First-principles data

At the DFT-LDA level, WTaSe4 (P-6m2, No. 187) ((0001) in-plane biaxial strain of +0.5%) shows a density of states within about 0.2 eV of the Fermi level of 0.426 states/eV per atom.